ordered In₀.₇₅Al₀.₂₅As (P4̄3m), Br at the As position, chemically ordered alloy by DD-RSH-CAM + a hydrogenic model with r2SCAN's band mass (remark: spin-orbit coupling matters here, and is left out) → trap level E_t − E_v (2+/1+) 1.13 eV, trap depth E_c − E_t (2+/1+) 0.02 eV, trap level E_t − E_v (1+/0) 1.15 eV, donor ionization energy (1+/0) 0.00 eV